Simulation summary

| formula | space group | theory | volumetric mass density [g/cc] | energy above the convex hull of competing phases [meV per atom] | electronic density of states at the Fermi level N(EF) [per eV per atom] | experimental value |
|---|---|---|---|---|---|---|
| NbSe2 | P-6m2, #187 | r2SCAN+D4 | 6.11 | -50 | 0.33 | density = 6.28 g/cm³ (layered hexagonal) |